DFT results

DFT (r2SCAN) gives a Ta_Si center in zinc-blende SiGe (atomically ordered alloy, net magnetization 0 μB/cell (q = +1), 1 μB/cell (q = 0), metastable structure at q = +1) (remark: one charge would lose its carrier to a band; such barriers missed their lab check, and real ones can be far lower) a classical barrier to hole trapping by the defect in charge state 0, from configuration-coordinate curves of 0.02 eV and a Marcus hole-capture barrier, q = 0 of 0.02 eV.
LAK + Landauer transport gives Cl at the Σ9 (114)[1-10] symmetric tilt grain boundary in fcc Cu (substituting for Cu, 3.69 solute atoms per nm²) (remark: the same calculation in r2SCAN missed its lab check on pure metals' clean boundaries; a lower structure may exist; the solute changed the boundary's structure; may not be converged; the boundary changed form in its last relaxation) a Δγ_GB (specific resistance change from the clean GB) of 0.34 fΩ m², a specific resistance of 0.463 fΩ m², a mean reflection coefficient for electrons of 34.3 % and a Landauer–Büttiker conductance per unit area of 0.7421 ×10¹⁵ S/m².
ωB97M(2)//PBE0-D3(BJ) gives the gas-phase reaction Nb(NEtMe)5 → NbH(NEtMe)4 + MeN=CHMe (remark: not checked against measurements) a one-step activation enthalpy at 298 K of 139.0 kJ/mol.
RPBE//rev-vdW-DF2 gives CH3OH* on Cl-precovered Rh(111), 6.0 Cl nm⁻² (lateral cell area: 1.01 nm²) (remark: the same calculation in rev-vdW-DF2 missed its lab check on clean surfaces) a surface binding energy of the adsorbate, E_b (negative if bound) of 0.00 eV and a shift in adsorption energy vs. the clean surface (positive if weaker) of 0.03 eV.
DFT (PBEsol) gives the band of the Ge-H stretch of GeH bonded to three Si (one mode per cell) at the reacting site before the step BH3(g) + H* → BH2* + H2(g) (at a surface Ge atom next to Si) on Si(001)-(2×1):H surface (A_cell = 2.4 nm²) (remark: not checked against measurements; rough, from few k-points) an infrared intensity per cell, sum of the two in-plane polarizations of 37 km/mol.
r²SCAN+rVV10 gives Mg/Zr co-substituted wurtzite AlN with cation-site fractions of 16.7% Mg and 16.7% Zr (0 GPa, one Al32Mg8Zr8N48 quasirandom supercell, spatially uniform +P to −P switching through P6_3/mmc) (remark: this method missed its lab check; real films switch at far lower fields) an intrinsic switching field from the maximum slope of the energy path, forward of 15.6 MV/cm and an intrinsic coercive field from the maximum slope of the switching path, backward of 15.0 MV/cm.
B3LYP-D4/C-PCM with 12 explicit outer waters predicts that the [Sr(C2H4NO2)(H2O)7]⁺ cation in water (dodecahedral, singlet, ligand bound by 1 carboxyl O; ligand, in any protonation state: glycinate) has a mean length of the Sr–O bonds to the ligand's carboxyl donors of 2.522 Å, a Sr–water bond distance (avg.) of 2.681 Å, a number of solute–H···OH₂ hydrogen bonds to the outer waters of 13 and a no. of H-bonds accepted from outer H₂O of 6.
rev-vdW-DF2 gives a layer of adsorbed CH3 on the Al-terminated γ-TiAl(110) slab (lateral cell area: 1.37 nm²) (remark: the surface itself rearranges; at best metastable in rev-vdW-DF2) a φ (coverage 8.8 nm⁻²) of 4.75 eV, a mean Bader charge per adsorbate at 8.8 per nm² of -0.73 e, a φ (coverage 11.7 nm⁻²) of 4.53 eV, a mean Bader charge per adsorbate at 11.7 per nm² of -0.79 e, a φ (coverage 14.6 nm⁻²) of 4.01 eV and a mean Bader charge per adsorbate at 14.6 per nm² of -0.86 e.
r²SCAN + a Boltzmann size-effect model gives MgAl2 [I41/amd] ((101) top surface, current in that plane and perpendicular to [010], single crystal with fully diffuse surfaces) (remark: not checked against measurements; its bulk resistivity comes from a calculation that missed its lab check) a resistivity at 295 K for a film thickness of 5 nm of 14.0 μΩ cm, a resistivity at 295 K for a film thickness of 10 nm of 10.4 μΩ cm and a resistivity at 295 K for a film thickness of 20 nm of 8.38 μΩ cm.
RPBE//rev-vdW-DF2 predicts that the reaction AlH2Cl* → AlHCl* + H* on Al/Ir-terminated IrAl(110) has an E_a,app (from the gas-phase reactant) of -2.99 eV.
ωB97M-V//r²SCAN+rVV10 gives EtI adsorbed on bare α-MoO3(010) (undissociated, 0.77 molecules/nm²) (remark: not checked against measurements) an adsorption energy, negative when adsorption is favourable of -0.35 eV.
rev-vdW-DF2 gives C2/Ru(10-11) a shortest C-Ru distance (adsorbate C, surface Ru) of 2.04 Å and an intra-adsorbate C–C bond length of 1.40 Å.
optB88-vdW//r²SCAN+rVV10 predicts that the reaction N-H* + Ru(EtCp)(NC4H4) → N-Ru(NC4H4)* + EtCpH (Ru(EtCp)(NC4H4) = (ethylcyclopentadienyl)(pyrrolyl)ruthenium) on a-Si3N4 slab terminated by NH2 (4.3 nm⁻²) and NH (4.3 nm⁻²) (slab cell with a surface area of 1.16 nm²) (remark: not checked against measurements; a structure isn't fully relaxed; its edge-sharing tetrahedra may be unusually reactive; one patch of a glass that a learned potential made; the slab has a lower form) has a reaction energy to the fully separated products, referenced to the separated reactants of 2.61 eV and a desorption energy of the gaseous by-product of 2.09 eV.
r²SCAN+rVV10 gives the reaction Si-O + H2O → Si-OH + H-O of one molecule with one Si-O bond in amorphous phase of Zn2SiO4 (single site picked for low TS energy, d(Si–O) = 1.6 Å, attacked Si coordination 4 O, leaving O coordination 1 Si + 1 Zn, ∠Si–O–Zn = 109°) (remark: not checked against measurements; a learned potential made the glass; other bonds change too; the search is unsure in glasses with a metal) an energy of the pre-reaction complex relative to the gas-phase molecule and the bare glass of -1.09 eV.
r²SCAN+rVV10 gives homoepitaxial Ir cluster of 5 atoms on Ir(111) (without surface reaction) (remark: this method missed its lab check; the program warned about an electronic state) an energy of the heaped or upright form less the flat-lying form of 0.75 eV.
r²SCAN+rVV10 predicts that Ba-doped polar orthorhombic Hf0.5Zr0.5O2 (Pca2₁) with Ba on 3.12% of cation sites and charge-compensating vacancies on 1.56% of O sites ((111) film, -3% epitaxial strain, one Zr16Hf15BaO63 SQS supercell) has an average transverse effective charge Z*_T of Ba of 2.89 e, an average transverse effective charge Z*_T of Hf of 5.24 e, an average transverse effective charge Z*_T of Zr of 5.31 e and an average transverse effective charge Z*_T of O of -2.64 e.